First-principles data

Mn2CoNi (P4/mmm, #123) by PBEsol (remark: without LO-TO splitting) → highest phonon wavenumber at q = 0 (without LO–TO splitting) 299 1/cm
CsNaF2 (R-3m, #166) by PBE (remark: without LO-TO splitting) → highest phonon wavenumber at q = 0 (without LO–TO splitting) 254 1/cm
V2CrFe (P4/mmm, #123) by SevenNet-l3i5 (machine-learned potential) (remark: without LO-TO splitting) → highest phonon wavenumber at q = 0 (without LO–TO splitting) 256 1/cm
In4GaSb5 (Cm, #8) by PET-MAD-S 1.6 (machine-learned potential) (remark: without LO-TO splitting) → highest phonon wavenumber at q = 0 (without LO–TO splitting) 199 1/cm
Sn4SeS7 (P3m1) by MACE-MPA-0+D3(BJ) (machine-learned potential) (remark: without LO-TO splitting) → highest phonon wavenumber at q = 0 (without LO–TO splitting) 314 1/cm
Pb3S2Se (I4/mmm, #139) by PET-OMAD-S (machine-learned potential) (remark: without LO-TO splitting) → highest phonon wavenumber at q = 0 (without LO–TO splitting) 178 1/cm
FeCoPt2 (Pmmm) by EAM (force field) (remark: without LO-TO splitting) → highest phonon wavenumber at q = 0 (without LO–TO splitting) 240 1/cm
Ni2GeSi (Pmn2_1, #31) by SevenNet-0 (machine-learned potential) (remark: without LO-TO splitting) → highest phonon wavenumber at q = 0 (without LO–TO splitting) 339 1/cm
CuAl5 (Cmmm, #65) by PBEsol (remark: without LO-TO splitting) → highest phonon wavenumber at q = 0 (without LO–TO splitting) 329 1/cm
Ni2Cu3 (C2/m, #12) by EAM (force field) (remark: without LO-TO splitting) → highest phonon wavenumber at q = 0 (without LO–TO splitting) 256 1/cm
Ta2Nb2C3 (R3m, #160) by PBEsol (remark: without LO-TO splitting) → highest phonon wavenumber at q = 0 (without LO–TO splitting) 698 1/cm
RuNiSi4 (P4/mmm) by SevenNet-l3i5 (machine-learned potential) (remark: doubtful: it relaxed to a cell whose proportions differ from the given one's by over 8%; without LO-TO splitting) → highest phonon wavenumber at q = 0 (without LO–TO splitting) 373 1/cm
Ca2MgPtPd (Imm2) by SevenNet-l3i5 (machine-learned potential) (remark: without LO-TO splitting) → highest phonon wavenumber at q = 0 (without LO–TO splitting) 269 1/cm
Ni3Al4 (C2/m, #12) by EAM (force field) (remark: without LO-TO splitting) → highest phonon wavenumber at q = 0 (without LO–TO splitting) 374 1/cm
MgZnCl4 (C2/m, #12) by PET-OMAD-S+D3(BJ) (machine-learned potential) (remark: without LO-TO splitting) → highest phonon wavenumber at q = 0 (without LO–TO splitting) 333 1/cm
TaNbC2 (P4/mmm, #123) by PBEsol (remark: without LO-TO splitting) → highest phonon wavenumber at q = 0 (without LO–TO splitting) 623 1/cm